{"formula": "Ho₅TlTe₄", "sg": "I4/m, #87", "xc": "r²SCAN", "ΔE_f [eV per atom]": -1.34}
{"formula": "ScTi2N3", "sg": "C2/m", "xc": "r²SCAN", "cell volume per atom [Å^3/atom]": 10.0}
{"formula": "Na3InO3", "sg": "P21/c", "case": "temperature: 900, bands: hse06, carriers: electrons, doping: 19", "xc": "strained cells' levels (r²SCAN, without spin-orbit coupling)", "conduction-band deformation potential [eV]": 0.5}
{"formula": "Sc4Rh", "sg": "I4/m", "xc": "r²SCAN+rVV10", "shear modulus μ [GPa]": 26, "Young's modulus (Y) [GPa]": 70}